First-principles data

r²SCAN run on orthorhombic AlInSr (Ima2) finished: ⟨ε2^inter⟩ (800–2500 nm) = 27